DFT results

Crystal & System & Method & Remark & Optical relative permittivity parallel to a & ε$_∞$ along b & High-frequency dielectric constant along c \\
\hline
anatase-type TiO$_2$ containing 1 oxygen vacancy and 2 Ti-site Al for every 8 formula units & lowest-energy configuration found, relaxed to zero stress, space group P$\bar{1}$, parent anatase axes with a ≤ b & DFT-PBEsol & the same calculation in PBEsol on the r2SCAN+rVV10 structure missed its lab check; the anatase cell is partly reconstructed; a lower form of the anatase cell exists & 5.44 & 5.45 & 5.52 \\
perovskite-structured BaZrO$_3$ & (110) film at +2% biaxial strain, space group Ibam, pseudocubic axes a ≤ b & DFT (LDA) & the same calculation in PBEsol on the r2SCAN+rVV10 structure missed its lab check & 4.92 & 4.92 & 4.96 \\
anatase TiO2 with 1 Ge for Ti in 16 formula units & stress-free, space group P-4m2, the ideal anatase cell's axes a ≤ b & DFT-PBEsol & the same calculation in PBEsol on the r2SCAN+rVV10 structure missed its lab check & 6.64 & 6.64 & 6.16 \\
rutile-type TiO$_2$ with 1 Al and 1 Ta substituted on the Ti sublattice per 8-formula-unit cell & (110) layer lattice-matched by strain to IrO$_2$, lowest in energy of the arrangements tried, Cm space group, parent rutile cell axes with a ≤ b & PBEsol on r2SCAN+rVV10 geometries & this method missed its lab check; for one orientation of the dopants & 6.64 & 6.64 & 7.20 \\